First-principles data

Calculations on Mg_i in trimagnesium diborate (No. 58) with r2SCAN with HSE06 band edges (remark: further charges may be stable) yield a (0/2+) thermodynamic transition level above the valence band edge of 5.19 eV and a (0/2+) thermodynamic transition level below the conduction band edge of 2.08 eV.

Calculations on a (010)-oriented Rb2Ni(SeO4)2·6H2O surface (No. 14) (outermost layer O, subsurface OH, from the bulk band edges) with r2SCAN+U yield a conduction band minimum below the vacuum level of 2.52 eV.

Calculations on the (10-10) surface of Nb2Ru (P-3m1) (ending in NbRu over 2 Nb) with r2SCAN yield a vacuum work function of 3.88 eV.

With HSE06, we obtain for Si_N in SrSi7N10 (No. 7) (on the 2a site, fractional coordinates 0.2, 0.16, 0.33) (remark: further charges may be stable) a (2+/3+) thermodynamic transition level above the valence band edge of 0.98 eV, a (2+/3+) thermodynamic transition level below the conduction band edge of 4.35 eV, a (1+/2+) thermodynamic transition level above the valence band edge of 1.09 eV, a (1+/2+) thermodynamic transition level below the conduction band edge of 4.24 eV, a (0/1+) thermodynamic transition level above the valence band edge of 2.32 eV and a donor ionization energy (0/1+) of 3.01 eV.

Calculations on a dilute Sn solute in Ni2Si (Pnma) with r2SCAN (remark: it replaces Si) yield a ΔH_soln (at solute saturation) of 0.95 eV and a solute-induced volume change of 9.2 Å³ per solute atom.

With r2SCAN with HSE06 band edges, we obtain for P vacancy in CdGa4P4S (R3m) (site 3a at 0 0 0.05) (remark: further charges may be stable) a (2-/1-) thermodynamic transition level above the valence band edge of 2.22 eV and a (2-/1-) thermodynamic transition level below the conduction band edge of 0.14 eV.

Calculations on F_O in AlWO4 (No. 12) (on the 8j site with fractional coordinates 0.15, 0.25, 0.3) with r2SCAN with HSE06 band edges (remark: further charges may be stable) yield an emission bandwidth at 300 K for hole capture by a center of charge 0 of 0.57 eV.

With HSE06, we obtain for a (100)-oriented double perovskite Ba2NiMoO6 surface (No. 225) (outermost layer NiMoO4, subsurface O, from the bulk band edges) a VBM depth below vacuum of 7.62 eV.

Calculations on a (100)-oriented ditantalum silicide surface (No. 62) (outermost layer Ta, subsurface Ta and, on the other side, outermost layer Ta, subsurface 2 Si) with r2SCAN yield an avg. surface energy γs of 3.11 J/m² and a half the trace of the mean surface stress tensor (tensile positive) of 2.4 N/m.

Calculations on the As_Si-H_i associate in quartz (silicon(IV) oxide) (No. 154) with HSE06 (remark: As_Si–H_i(+2) is lower with its parts further apart) yield a net magnetic moment of the defect with charge +2 of 0 Bohr magnetons.

Calculations on Zn_i in ZnP2S6 (No. 15) (growth conditions giving the lowest defect formation energy) with r2SCAN with HSE06 band edges (remark: further charges may be stable) yield a defect formation enthalpy with the Fermi energy at midgap of 2.11 eV.

Calculations on a (110)-oriented BaTiOF4 surface (No. 57) (outermost layer F, subsurface Ba, from the bulk band edges) with r2SCAN yield a VBM depth below vacuum of 7.18 eV.

Calculations on a (100)-oriented BaLaCuO3 surface (No. 63) (outermost layer BaLaCuO3, subsurface BaLaCuO3, from the bulk band edges) with HSE06 yield a conduction band minimum below the vacuum level of 0.56 eV.

Calculations on a (101)-oriented Sc2ZrZnN surface (No. 123) (outermost layer a half layer of ScZr, subsurface ScZnN) with r2SCAN yield a vacuum work function of 2.69 eV.

Calculations on a dilute Mn solute in Y5Sn3 (No. 193) with r2SCAN (remark: it replaces Sn; with a chemical potential of -2.31 eV for the replaced atom) yield a dissolution energy from the elemental solute of 0.41 eV.

Calculations on the Vac_As-H_i associate in zincblende gallium monoarsenide (No. 216) with HSE06 (remark: v_As–H_i can rearrange into a lower defect) yield a metastable (1+/2+) thermodynamic transition level above the valence band edge of 0.81 eV, a metastable (1+/2+) thermodynamic transition level below the conduction band edge of 0.54 eV, a metastable (0/1+) thermodynamic transition level above the valence band edge of 0.33 eV, a metastable donor ionization energy (0/1+) of 1.02 eV, a metastable acceptor ionization energy (1-/0) of 1.18 eV and a metastable (1-/0) thermodynamic transition level below the conduction band edge of 0.17 eV.